(101) Sc3Ir2Ni surface (P4/mmm, tetragonal), slab thickness = 12.0 Å by r2SCAN-L (remark: doubtful: it includes the strain energy of another functional's geometry) -> surface energy per unit area 2.04 J/m²
(10-10) Sc3Rh2PdGa3 surface (P-62m, hexagonal), slab thickness = 6.2 Å by r2SCAN+SOC (remark: doubtful: it includes the strain energy of another functional's geometry) -> surface energy per unit area 1.77 J/m²